DFT results

With r²SCAN+rVV10, we obtain for a surface Cu atom (bonded to H and 8 Cu, and to Si of the adsorbate; 0.1 Å above the adsorbate-free surface's top heavy atom; one of 4 alike) beside reacted Si2H6 (split into 2 × SiH3 (on Cu)) on bare Cu(100) (coverage 0.99 per nm²) (remark: other products may be lower) an internuclear distance of the copper-hydrogen bond of 1.68 Å, a shortest Cu-Cu bond distance of 2.46 Å, a longest Cu-Cu bond distance of 2.72 Å and a surface–adsorbate Cu–Si bond length of 2.39 Å.